Computed values

Ag<sub>2</sub>CuAl<sub>2</sub>(11-20) slab (#160), 7.1 Å film / r²SCAN+rVV10 (remark: doubtful: it includes the strain energy of another functional's geometry) / surface energy σ 1.33 J/m2
ZrPtPd<sub>2</sub>(001) slab (#63), 6.9 Å film / PET-MAD-S 1.6 (machine-learned potential) / surface energy σ 1.79 J/m2
Pb<sub>6</sub>Se<sub>5</sub>Te(10-10) slab (#164), 3.8 Å film / PET-OMAD-S (machine-learned potential) / surface energy σ 0.47 J/m2
CaY<sub>2</sub>Cu(110) slab (#123), 4.9 Å film / HSE06 (remark: doubtful: it includes the strain energy of another functional's geometry) / surface energy σ 0.76 J/m2